[MACE-MPA-0+D3(BJ) (machine-learned potential)] Al4Te2SeS (space group P3m1): stiffness matrix element C44 = 13.23 GPa, VRH Poisson's ratio = 0.268